## rhombohedral In₃Se₄ [R3̄m]
DFT-r2SCAN results
shear modulus: 15 GPa
elastic modulus: 39 GPa